Computed values

- BiMe3 adsorbed on hydroxylated α-Al2O3(0001), with 15.3 bridging OH per nm², coverage 0.73 per nm², intact: r²SCAN+rVV10 substrate deformation energy E_def,sub 0.01 eV, E_def(adsorbate) 0.03 eV, interaction energy (E_int) of the distorted fragments, adsorbate and surface -0.55 eV, nonlocal correlation contribution to the adsorption energy (dispersion) -0.32 eV
- pyridine adsorbed on bare rutile TiO2(110), not dissociated, surface concentration 0.87E14 cm-2: r²SCAN+rVV10 substrate deformation energy E_def,sub 0.32 eV, E_def(adsorbate) 0.02 eV, interaction energy (E_int) of the distorted fragments, adsorbate and surface -1.86 eV, nonlocal correlation contribution to the adsorption energy (dispersion) -0.36 eV
- HNMe2 adsorbed on α-cristobalite SiO2(101) with 2.4 OSiMe3 and 2.4 OH per nm², not dissociated, surface concentration 0.61E14 cm-2: r²SCAN+rVV10 (remark: distant slab atoms move, so it may depend on the cell's size; one of several forms of this termination) substrate deformation energy E_def,sub 0.44 eV, E_def(adsorbate) 0.01 eV, interaction energy (E_int) of the distorted fragments, adsorbate and surface -1.14 eV, nonlocal correlation contribution to the adsorption energy (dispersion) -0.32 eV
- SiCl4 adsorbed on the bare a-HfO2 surface (a = amorphous), not dissociated, surface concentration 0.84E14 cm-2: r²SCAN+rVV10 (remark: one small patch, and a learned potential made the glass; at best metastable, as a reacted form is lower in r2SCAN+rVV10) substrate deformation energy E_def,sub 0.60 eV, E_def(adsorbate) 1.99 eV, interaction energy (E_int) of the distorted fragments, adsorbate and surface -4.17 eV, nonlocal correlation contribution to the adsorption energy (dispersion) -0.41 eV, zero-point energy change upon adsorption (ΔZPE) 0.02 eV, top harmonic vibrational wavenumber of the adsorbate 800 cm⁻¹
- atomic N on H/Si(110) with a single H bonded to each top Si atom, coverage of 0.80 × 10¹⁴ cm⁻²: r²SCAN+rVV10 (remark: at best metastable, as a reacted form is lower in r2SCAN+rVV10; a bond of the surface opens) substrate deformation energy E_def,sub 1.61 eV, interaction energy (E_int) of the distorted fragments, adsorbate and surface -5.62 eV, nonlocal correlation contribution to the adsorption energy (dispersion) -0.07 eV, zero-point energy change upon adsorption (ΔZPE) 0.10 eV, top harmonic vibrational wavenumber of the adsorbate 1097 cm⁻¹
- SiF2 adsorption complex on clean Cu(111), not dissociated, surface concentration 1.14E14 cm-2: r²SCAN+rVV10 (remark: a lower site may have been missed) substrate deformation energy E_def,sub 0.02 eV, E_def(adsorbate) 0.00 eV, interaction energy (E_int) of the distorted fragments, adsorbate and surface -2.17 eV, nonlocal correlation contribution to the adsorption energy (dispersion) -0.24 eV, zero-point energy change upon adsorption (ΔZPE) 0.05 eV, top harmonic vibrational wavenumber of the adsorbate 883 cm⁻¹
- HBr on beta-Si3N4 (0001) having 6.0 OH/nm² plus 6.0 NH/nm², not dissociated, surface concentration 0.67E14 cm-2: r²SCAN+rVV10 (remark: the surface is metastable, as it has a lower form) substrate deformation energy E_def,sub 0.16 eV, E_def(adsorbate) 0.03 eV, interaction energy (E_int) of the distorted fragments, adsorbate and surface -0.52 eV, nonlocal correlation contribution to the adsorption energy (dispersion) -0.12 eV, zero-point energy change upon adsorption (ΔZPE) 0.05 eV, top harmonic vibrational wavenumber of the adsorbate 2034 cm⁻¹
- adsorbed O2 on hydroxylated hexagonal-phase La2O3(0001) with a hydroxyl density of 10.0 OH nm⁻², not dissociated, surface concentration 0.83E14 cm-2: r²SCAN+rVV10 (remark: one of several forms of this termination; the surface is metastable, as it has a lower form) substrate deformation energy E_def,sub 0.00 eV, E_def(adsorbate) 0.00 eV, interaction energy (E_int) of the distorted fragments, adsorbate and surface -0.23 eV, nonlocal correlation contribution to the adsorption energy (dispersion) -0.13 eV, zero-point energy change upon adsorption (ΔZPE) 0.02 eV, top harmonic vibrational wavenumber of the adsorbate 1564 cm⁻¹
- TiBr4 on a (2×2)-O overlayer at hcp hollows on Ru(0001), θ_O = 1/4 ML, not dissociated, surface concentration 0.99E14 cm-2: r²SCAN+rVV10 (remark: partly dissociated, with a bond stretched by over 18%; at best metastable, as a reacted form is lower in r2SCAN+rVV10; a bond of the surface opens) substrate deformation energy E_def,sub 1.16 eV, E_def(adsorbate) 3.03 eV, interaction energy (E_int) of the distorted fragments, adsorbate and surface -7.61 eV, nonlocal correlation contribution to the adsorption energy (dispersion) -0.96 eV, zero-point energy change upon adsorption (ΔZPE) 0.01 eV, top harmonic vibrational wavenumber of the adsorbate 590 cm⁻¹
- adsorption structure of NH3 on bare, non-hydroxylated m-ZrO2(-111), not dissociated, surface concentration 0.75E14 cm-2: r²SCAN+rVV10 substrate deformation energy E_def,sub 0.18 eV, E_def(adsorbate) 0.01 eV, interaction energy (E_int) of the distorted fragments, adsorbate and surface -1.51 eV, nonlocal correlation contribution to the adsorption energy (dispersion) -0.15 eV, zero-point energy change upon adsorption (ΔZPE) 0.12 eV, top harmonic vibrational wavenumber of the adsorbate 3582 cm⁻¹
- benzene adsorbed on Ir(111), with a quarter layer of O in fcc hollows (2×2), not dissociated, surface concentration 0.98E14 cm-2: r²SCAN+rVV10 (remark: a bond of the surface opens) substrate deformation energy E_def,sub 2.44 eV, E_def(adsorbate) 3.28 eV, interaction energy (E_int) of the distorted fragments, adsorbate and surface -7.49 eV, nonlocal correlation contribution to the adsorption energy (dispersion) -0.78 eV
- TiF4 adsorption complex on clean Co(0001), not dissociated, surface concentration 1.19E14 cm-2: r²SCAN+rVV10 substrate deformation energy E_def,sub 0.20 eV, E_def(adsorbate) 2.75 eV, interaction energy (E_int) of the distorted fragments, adsorbate and surface -3.70 eV, nonlocal correlation contribution to the adsorption energy (dispersion) -0.40 eV, zero-point energy change upon adsorption (ΔZPE) 0.00 eV, top harmonic vibrational wavenumber of the adsorbate 728 cm⁻¹